DFT results

Ni2AuZn (Cmmm)
functional: DFT-LDA
formation energy: -0.11 eV/atom

PtPdNi4 (F-43m)
functional: HSE06 hybrid DFT
formation energy: -0.03 eV/atom

hexagonal TiNb2AlC2 (P6_3/mmc, No. 194)
functional: r2SCAN meta-GGA
formation energy: -0.80 eV/atom

trigonal ordered ZnS0.8Te0.2 (P3m1, No. 156)
functional: DFT-LDA
remark: doubtful: it includes the strain energy of another functional's geometry
formation energy: -0.77 eV/atom

monoclinic GaAl5N5As (Cm, No. 8)
functional: OFR2
formation energy: -1.04 eV/atom

Cu2GaIn3 (P-4m2)
functional: WC
formation energy: -0.04 eV/atom

AgTl4AlSe8 (P-42m)
functional: r2SCAN+SOC
formation energy: -0.37 eV/atom

hexagonal WV3S8 (P-6m2, No. 187)
functional: r2SCAN meta-GGA
remark: doubtful: it includes the strain energy of another functional's geometry
formation energy: -1.02 eV/atom